Simulation summary

r²SCAN ΔSCF on r²SCAN+rVV10 geometries gives a surface Cu atom (bonded to 9 Cu, and to Cl of the adsorbate; level with the adsorbate-free surface's top heavy atom; one of 8 alike) beside the adsorbed product of the step MoCl4* → MoCl3* + Cl* (earlier: MoCl5 dissociates at its bond to Cl) on clean Cu(111) surface (coverage 1.14 per nm²) (remark: its lab check passed, but had no case like this; the product may have lower forms) a Cu 2p3/2 core-level binding energy relative to EF (calibrated against one experimental peak) of 932.62 eV, a Cu 2p3/2 binding energy shift relative to the substrate peak of -0.18 eV, an initial-state Cu 2p3/2 chemical shift referenced to the substrate signal of -0.40 eV and a final-state contribution to the Cu 2p3/2 core-level shift relative to the substrate peak of 0.22 eV.

r²SCAN ΔSCF on r²SCAN+rVV10 geometries gives a surface Cu atom (bonded to O, and to Cl of the adsorbate; 0.7 Å below the adsorbate-free surface's top heavy atom; Cu-O 1.89 Å, Cu-adsorbate Cl 2.24 Å) beside reacted SiCl4 (split into Cl3Si (on Cu and O) and Cl (on Cu)) on bare, unpassivated (111) Cu2O (coverage 0.81 per nm²) (remark: its lab check passed, but had no case like this; another termination may be more stable; the surface is metastable, as it has a lower form; includes a rearrangement of the slab; its calibration, in a metal, may not carry over; other products may be lower; less sure for a transition metal in a compound) a Cu 2p3/2 binding energy (referenced to the vacuum level of the adsorbate-free surface, calibrated to one measured line) of 937.82 eV.